Simulation summary

Formula & Symmetry & System & Method & Result \\
\hline
B27 titanium monosilicide & - & - & r2SCAN & hyperbolic bandwidth 0.00 eV; C* 4; L* 76; a* (+ red, − green) 1; CIELAB b* 4; minimum ħω_p over polarizations 2.49 eV \\
As1 Au1 O4 & No. 15 & - & r2SCAN & rigidity modulus 16 GPa; elastic modulus 39 GPa \\
barite-type barium selenate & - & (110) slab & r2SCAN+rVV10 & γ_surf 0.62 J/m2 \\
Cd1 Ge1 Li2 O4 & No. 31 & - & r2SCANh & ε_∞ 3.16; frequency of the lowest-lying optic mode at the zone centre 73 cm-1; maximum zone-center phonon frequency with LO-TO splitting 818 cm-1 \\